We ran a collision-limit estimate on PBE0-D3(BJ) on the gas-phase reaction MoF5(OMe) → MoF5 + OMe (remark: not checked against measurements) and found that its log₁₀ of the upper-bound high-pressure-limit rate coefficient in s⁻¹ at 200 °C is -8.1, its log₁₀ of the upper-bound high-pressure-limit rate coefficient in s⁻¹ at 300 °C is -3.4 and its log₁₀ of the upper-bound high-pressure-limit rate coefficient in s⁻¹ at 400 °C is 0.0.

When tetrakis(dimethylamido)hafnium adsorbed on a full inhibitor layer of butanethiol (bound by BuSH → C4H9S* + H*; 0.7 per nm²) on dried amorphous SiO2, with strained, exposed Si and 1.4 free OH per nm² (1.45 nm² cell) is calculated with transition-state theory on HSE06-D3(BJ)//r²SCAN+rVV10 (remark: not checked against measurements; one patch of a glass that a learned potential made; the slab has a lower form; with estimated vibrations), the Arrhenius activation energy of molecular desorption at 250 °C is 2.02 eV, the 150 °C rate constant for desorption as the intact molecule, as log10(k/s⁻¹) is 0.4, the 250 °C rate constant for desorption as the intact molecule, as log10(k/s⁻¹) is 5.0 and the 350 °C rate constant for desorption as the intact molecule, as log10(k/s⁻¹) is 8.1.

When the surface reaction Ir(cyclo[CCHCHCHCH])(cod)(ads) → Ir(cod)(ads) + cyclo[CCHCHCHCH](ads) on Ir(111) (cod: 1,5-cyclooctadiene) is calculated with RPBE//rev-vdW-DF2 (remark: this method puts whole depositions too far uphill), the energy of reaction with all species adsorbed separately is 0.31 eV.

When the gas-phase reaction Co(dmp)2 → Co(dmp) + dmp (dmp: 3-dimethylaminopropyl) is calculated with ωB97M(2)//PBE0-D3(BJ) (remark: not checked against measurements; far from the other functionals; a ground state's spin is unsure), the BDE_298 is 353.6 kJ/mol.

We ran HSE06 on r²SCAN geometries on an O atom (bonded to 2 In, 1 Ga and 1 Zn; 3.68 Å from the defect) at interstitial H (charge -1; as H on metal; nearest metals Zn at 1.7 Å, Ga at 1.9 Å, In at 3.0 Å, In at 3.3 Å and Zn at 3.4 Å) in InGaZnO$_{4}$ in the amorphous state (remark: such values missed their lab check; a learned potential made the glass; usually not the lowest form at this charge) and found that its ¹⁷O QCC (C_Q) is 3.41 MHz.

We ran harmonic transition-state theory on optB88-vdW//rev-vdW-DF2 on Al(CH$_{3}$)$_{3}$_ad → Al(CH$_{3}$)$_{2}$_ad + CH$_{3}$_ad on CuAl$_{2}$(001) (θ phase, Al-terminated, 1.6 preadsorbed acac/nm²) (1.83 nm² cell, acac: acetylacetonate) (remark: the same calculation in rev-vdW-DF2 missed its lab check on clean surfaces' barriers; the surface itself rearranges; may be too fast, as any rise to the separated fragments isn't counted) and found that its log10 k$_{fwd}$ (s⁻¹) at 200 °C is 6.3, its log10 k$_{fwd}$ (s⁻¹) at 300 °C is 7.3 and its log10 k$_{fwd}$ (s⁻¹) at 400 °C is 8.0.

When H loss from cyclo[C(CH$_{2}$CH$_{3}$)CCHCHCH]* to the surface, giving cyclo[C(CHCH$_{3}$)CCHCHCH]* + H*, on Ru(10$\bar{1}$5) is calculated with rev-vdW-DF2, the C-H bond length in the transition state (breaking bond) is 1.55 Å, the modulus of the imaginary harmonic frequency of the transition structure on a rigid slab is 869 1/cm, the q$_{Bader}$(ads) at the TS is -0.80 e and the ZPE correction to the forward barrier is -0.14 eV.

When wurtzite AlN with Mg on 16.7% of the cation sites and Zr on 16.7% of the cation sites ((0001) film at +1% biaxial strain, one quasi-random Al32Mg8Zr8N48 cell) is calculated with r²SCAN+rVV10, the effective coordination number of Al is 3.9, the average bond distance of Al to its bonded neighbors is 1.910 Å, the effective coordination number of Mg is 3.9, the average bond distance of Mg to its bonded neighbors is 2.073 Å, the effective coordination number of Zr is 4.0 and the average bond distance of Zr to its bonded neighbors is 2.071 Å.

When electron-impact cracking of RhOBr gas to RhO⁺ + Br + 2e⁻ is calculated with ωB97M-V//ωB97X-D3(BJ) (remark: not checked against measurements), the thermochemical reaction threshold ΔE(0 K) is 11.24 eV.

When the second transition state in the aqueous cleavage of the Si-O bond of Si(OSiH3)(CH3)2-OSiH3 (a cluster model of a low-k organosilicate) by HF (3 further explicit waters, etchant at 1 mol/L, associative path; at this point: Si-O breaks and 2 H transfers) is calculated with ωB97M-V/SMD//B3LYP-D4, the Si–O(leaving group) Wiberg bond index is 0.39, the IAO charge on the central Si atom is 1.69 e and the net atomic charge of the leaving O from IAO population analysis is -1.00 e.

We ran ωB97X-D3(BJ) on gaseous Ir(OAc)3 (name: tris(acetato)iridium) and found that its Ir–O distance (center to ligand) is 2.071 Å, its θ$_{min}$(O–Ir–O) is 63 deg and its θ$_{max}$(O–Ir–O) is 166 deg.

When zinc blende ZnO with Be on 50% of the cation sites (stress-free, one quasi-random Zn24Be24O48 cell) is calculated with DFT (LDA) (remark: not checked against measurements), the total energy relative to the wurtzite structure is -18.3 meV per formula unit.